Calculations on a lead fluoroberyllate(100) slab (#62) (Pb termination above F, from the bulk band edges) with HSE06 yield a valence band maximum below the vacuum level of 7.1 eV.

With r2SCAN+U, we obtain for a disordered solid solution of CaV0.75Zr0.25O3 (#62) an alloy formation energy relative to the end members of 20.1 meV atom⁻¹, a solid-solution interaction parameter W of 0.536 eV per shared site, a net spin magnetic moment per atom of 0.00 Bohr magnetons per atom, a crystallographic density Dx of 4.37 g/cm^3 and a volume expansion relative to Vegard's rule of 0.5 %.

With r2SCAN with HSE06 band edges, we obtain for a P vacancy (VP) in c-boron phosphide (under the most favorable growth conditions for the defect) (remark: further charges may be stable) a formation energy (EF = Eg/2) of 4.81 eV.

With r2SCAN with HSE06 band edges, we obtain for Se on the S site (SeS) in Cu3PSe2S2 (#31) (under the most favorable growth conditions for the defect) an E_form at the VBM (q = 0) of 0.01 eV and an E_form at the VBM (q = -2) of 3.24 eV.